Computed values

## HfO2 (polar orthorhombic Pca2₁) doped with B on 12.5% of the cation sublattice and charge-balanced by vacancies on 3.12% of O sites, zero stress, one Hf28B4O62 special quasirandom structure (SQS)
r²SCAN+rVV10 results
effective coordination number of B: 3.0
average length of bonds to B: 1.385 angstrom
effective coordination number of Hf: 6.5
average length of bonds to Hf: 2.122 angstrom
effective coordination number of O: 2.8
average length of bonds to O: 1.973 angstrom